Task: estimate the DFT-PBEsol result for BaSr2Zr2SnO9 (space group Cmmm) (remark: doubtful).
Answer: hole effective mass mh* harmonically averaged over directions 1.166 mₑ

Q: What does DFT-PBE give for a pyrite-type CdSe2(001) slab (13.5 Å film)?
A: The ⟨dNN⟩ is 2.527 Å, the separation of the film's two opposite outermost atomic planes is 11.82 Å and the separation of the closest pair of atoms is 2.398 Å.

Q: What does DFT (LDA) give for a PSbW(010) slab (space group Cmc21) (12.1 Å film) (remark: doubtful)?
A: The DOS within ~0.2 eV of EF is 0.354 states/eV per atom.

Q: What does PET-MAD-S 1.6 (machine-learned potential) give for an Al4F3N3(100) slab (space group C2) (16.4 Å film)?
A: The E_surf is 1.94 J m⁻².

Q: What does DFT-PBEsol give for the (010) surface of Zr3TiN2 (space group Amm2) (11.5 Å film)?
A: The DOS within ~0.2 eV of EF is 0.829 states/eV per atom.

Q: What does DFT (LDA) give for a 2D sheet of HfSSe (space group P3m1) (3 layers) (remark: doubtful)?
A: The CBM depth below vacuum is 5.32 eV.

Task: estimate the DFT-r2SCAN result for a neutral S vacancy (next to 3 Ta) in TaWS4 (space group P-6m2) (24-atom cell) (remark: doubtful).
Answer: DOS within ~0.4 eV of EF 0.227 states/eV per atom

Q: What does WC give for Sn substituting for Hg in Cs-Hg compound CsHg2 (space group Fd-3m) (25% Sn) (remark: doubtful)?
A: The DOS within ~0.4 eV of EF is 0.481 states/eV per atom.

Q: What does DFT (LDA) give for a (010) slab of TiTaGe2 (titanium tantalum germanide) (space group Amm2) (4.5 Å film)?
A: The DOS within ~0.2 eV of EF is 1.015 states/eV per atom.

Q: What does DFT-PBEsol give for a (10-10) slab of Ga3AlIn2N6 (gallium aluminum indium nitride) (space group P31m) (14.8 Å film)?
A: The ⟨dNN⟩ is 1.936 Å, the separation of the film's two opposite outermost atomic planes is 13.09 Å and the separation of the closest pair of atoms is 1.845 Å.

Q: What does r2SCAN+D3(BJ) give for NbW2MoS8 (niobium tungsten molybdenum sulfide) (space group P3m1)?
A: The DOS within ~0.4 eV of EF is 0.195 states/eV per atom.

Task: estimate the PBE0 result for N substituting for O (next to 2 Mg and 2 Ti) in MgZrTiO5 (magnesium zirconium titanium oxide) (space group Amm2) (5% N).
Answer: calculated energy separation between the highest filled and lowest empty states 3.212 eV, total magnetic moment per cell 1 μ_B and maximum local spin moment 0.551 μ_B

Q: What does PBEsol+D3(BJ) give for aluminium trichloride (space group C2/m) (remark: doubtful: it includes the strain energy of another functional's geometry)?
A: The heat of formation is -1.69 eV/atom.
Measurements on it find a formation enthalpy of -1.82 eV/atom (monoclinic, 298.15 K).

Task: estimate the TPSS result for zirconium titanate (space group Pmma) (remark: doubtful: it includes the strain energy of another functional's geometry).
Answer: heat of formation -3.24 eV/atom
When ZrTiO4 (Pbcn) is measured, the formation enthalpy is -2024.1 kJ/mol (298 K).

Task: estimate the MACE-MPA-0 (machine-learned potential) result for SSeTe2Zn4 (space group Pmm2).
Answer: V/N 25.8 Å³/atom

Task: estimate the AM05 result for a (11-20) slab of Co-Cu compound CoCu (space group R-3m) (7.4 Å film).
Answer: magnetization M 0.80 μB/atom